Simulation summary

compound; theory; remark; result
P63/mmc MoSe2(0001) on R-3m Sb2Te3(0001); r2SCAN+rVV10; -; "work of separation 0.281 J/m²; shortest distance across 3.62 Å; interface dipole 0.0362 eV"
HgI2 (001)/SnO (001) interface; r2SCAN+rVV10; -; "work of separation 0.194 J/m²; shortest distance across 4.07 Å; interface dipole 0.211 eV"
Co2Si (101)/LaScO3 (100) interface; r2SCAN+rVV10; this method failed a lab check: work of separation; work of separation 1.73 J/m²
TiO2 (100) [P4_2/mnm]/GeSe (100) interface; r2SCAN+rVV10; -; "work of separation 0.305 J/m²; shortest distance across 2.80 Å; interface dipole 0.785 eV"